Calculations on the band of the Si-O stretch of OH bonded to Si (mixed with the motion of the slab's own bonds; bend of OH bonded to Si; one mode per cell) at the reacting site after the step H2O(g) → OH* + H* (at the two atoms of one dimer (bare Si and bare Ge)) on adsorbate-free Si(001)-(2x1) (2.4 nm² surface cell) with rev-vdW-DF2 (remark: the product may have lower forms) yield a harmonic frequency of 857 1/cm.

Calculations on the band of the bend of CH bonded to two C and Cu (mixed with the bend of CH bonded to two C; the 2nd highest in wavenumber of 8 such; one mode per cell) at the reacting site after the step RuCp2 → Ru(C5H5)* + C5H5* on clean Cu(111) (0.9 nm² surface cell) with PBEsol (remark: such values missed their lab check in r2SCAN+rVV10; the product may have lower forms) yield a harmonic frequency of 1201 1/cm.

Calculations on the band of the wag of NH2 bonded to N (one mode per cell) at the reacting site after the step N-MoF5* + N2H4 → N-MoF4(NHNH2)* + HF (earlier: MoF6 binds at N-H and loses F as HF; one surface proton had also moved) on (0001) surface of β-Si3N4 bearing 6.0 NH2 and 6.0 NH per square nanometer (1.5 nm² surface cell) with PBEsol (remark: such values missed their lab check in r2SCAN+rVV10; the product may have lower forms) yield a harmonic frequency of 848 1/cm.

With rev-vdW-DF2, we obtain for the band of the symmetric C-H stretch of CH3 bonded to Si (2 modes per cell) at the reacting site after the step O-H* + O-SiMe2(NMe2)* → (O)2SiMe2* + HNMe2 (earlier: SiMe2(NMe2)2 binds at O-H and loses NMe2 as HNMe2) on hydroxylated alpha-Al2O3 (0001) carrying 15.3 × 10¹⁴ bridging OH/cm² (1.4 nm² surface cell) (remark: such values missed their lab check in r2SCAN+rVV10; the product may have lower forms) an ω_harm (intensity-weighted mean) of 2932 1/cm.

With r2SCAN+rVV10, we obtain for the band of the Hf-O stretch of OH bonded to Hf and Zn (one mode per cell) at the reacting site after the step O-H* + HfCl4 → O-HfCl3* + HCl on hydroxylated wurtzite ZnO(0001), with 5.6 bridging OH per nm² (1.1 nm² cell) (remark: such values missed their lab check in r2SCAN+rVV10; the slab has an unscreened polarization field; the product may have lower forms) a harmonic frequency of 643 1/cm and a harmonic wavenumber after deuteration (H → D) of 631 1/cm.

Calculations on the band of the O-H stretch of hydrogen-bonded OH bonded to Si (one mode per cell) at the reacting site after the step O-H* + HfCp(NMe2)3 → O-Hf(NMe2)3* + CpH on α-cristobalite SiO2(101) with a single-silanol density of 4.9 nm⁻² (1.6 nm² surface cell) with PBEsol (remark: such values missed their lab check in r2SCAN+rVV10; the product may have lower forms) yield a harmonic frequency of 1952 1/cm.

Calculations on the band of the symmetric C-H stretch of CH3 bonded to Si (3 modes per cell) at the reacting site after the step S-H* + SiMe3(NMe2) → S-SiMe3* + HNMe2 on H2S/zb-ZnS(110) (one molecule per top-layer Zn, 1/3 dissociated into SH and H) (1.2 nm² surface cell) with rev-vdW-DF2 (remark: the product may have lower forms) yield an ω_harm (intensity-weighted mean) of 2933 1/cm.

With r2SCAN, we obtain for the silicon-hydrogen pair (Si_In–H_i) in zincblende indium phosphide [F-43m, No. 216] (charge 0, C3v symmetry, local vibrational mode: the 2nd highest of 7, a bend or wag of H across its bond to Si, 2-fold degenerate) a harmonic vibrational frequency of 899 1/cm, a harmonic frequency calculated in the 64-atom host supercell with one k-point of 907 1/cm and a harmonic wavenumber with deuterium substituted for the hydrogen atom of the defect of 643 1/cm.